## NbS2Br2 [P-1, no. 2], ultrathin sheet, 2 layers
SevenNet-l3i5+D3(BJ) (machine-learned potential) results
energy of cleavage: 0.28 J/m^2

## NbSnS4 [P2/m, no. 10], ultrathin sheet, 3 layers
optB88-vdW results
energy of cleavage: 0.41 J/m^2

## arsenic telluride [C2/m, no. 12], ultrathin sheet, 3 layers
LDA results
energy of cleavage: 0.43 J/m^2

## red mercuric iodide, ultrathin sheet, 3 layers
PBE+D3(BJ) results
energy of cleavage: 0.24 J/m^2

## SnSSe [C2/m, no. 12], ultrathin sheet, 2 layers
PET-OMAD-S+D3(BJ) (machine-learned potential) results
energy of cleavage: 0.55 J/m^2

## WMoSe4 [Pmma, no. 51], ultrathin sheet, 2 layers
PBE+D3(BJ) results
energy of cleavage: 0.59 J/m^2

## GeBi2Te4 [R-3m, no. 166], ultrathin sheet, 2 layers
LDA results
energy of cleavage: 0.30 J/m^2

## CoPI [Pca21, no. 29], ultrathin sheet, 2 layers
rev-vdW-DF2 results
remark: doubtful: the cells may differ in a second way, such as a distortion that only some of them made, so their differences needn't come from the stated change
energy of cleavage: -0.36 J/m^2